First-principles data

r2SCAN+rVV10 run on N₂H₄/TiN(111) (Ti-terminated, clean), adsorbed without dissociation, 1.08/nm² (remark: the slab's magnetism is unchecked; the slab's magnetism is probably much exaggerated; at best metastable, as a reacted form is lower in r2SCAN+rVV10) finished: d_min(N_ads-Ti_surf) = 2.22 Å, largest adsorption-induced change in N-N bond length = 0.058 Å, largest-magnitude change in N-H bond length on adsorption (signed) = 0.025 Å